Simulation summary

Crystal	Case	Theory	Remark	Defect level (+2/0) measured from the valence band edge of monoclinic HfO2 [eV]
V_O near the interface of m-HfO2 (001) over amorphous SiO2	d = 3.5 Å from interface 2 into a-SiO2, local coordination 2 × Si	HISS	one site in one model; includes a wider rearrangement of the stack; the same calculation in HSE06 missed its lab check	2.57